Simulation summary

Formula & Symmetry & Functional & Bulk modulus K [GPa] \\
\hline
SrCu₃O₄ & Pm3̄n, #223 & SevenNet-l3i5 (machine-learned potential) & 147 \\